Task: estimate the LDA result for LiSrSb (P4/nmm) (remark: doubtful).
Answer: hole effective mass m$_{h}$* harmonically averaged over directions 0.256 m0

Task: estimate the r2SCAN result for Sc2Se3 (R-3).
Answer: hole effective mass m$_{h}$* harmonically averaged over directions 0.351 m0

Task: estimate the LDA result for K2GeF6 (Fm-3m) (remark: doubtful).
Answer: hole effective mass m$_{h}$* harmonically averaged over directions 3.655 m0

Task: estimate the r2SCAN result for Ga$_{5}$P$_{4}$As (I$\bar{4}$m2).
Answer: hole effective mass m$_{h}$* harmonically averaged over directions 0.209 m0

Q: What does LDA give for Na$_{4}$AuCl$_{3}$ (Pm$\bar{3}$m) (remark: doubtful)?
A: The hole effective mass m$_{h}$* harmonically averaged over directions is 1.412 m0.

Q: What does PBEsol give for Be$_{3}$Hg$_{2}$ZnTe$_{6}$ (P3m1)?
A: The hole effective mass m$_{h}$* harmonically averaged over directions is 0.176 m0, the Voigt–Reuss–Hill shear modulus is 22.55 GPa, the Young's modulus E in the Hill approximation is 58.76 GPa, the c$_{11}$ is 76.65 GPa and the c$_{12}$ is 32.28 GPa.

Task: estimate the PBEsol result for RbAuSe$_{2}$O$_{8}$ (P$\bar{1}$) (remark: doubtful).
Answer: hole effective mass m$_{h}$* harmonically averaged over directions 2.838 m0

Task: estimate the vdW-DF-cx result for GaAsO$_{4}$ (I4$_{1}$/amd).
Answer: hole effective mass m$_{h}$* harmonically averaged over directions 2.172 m0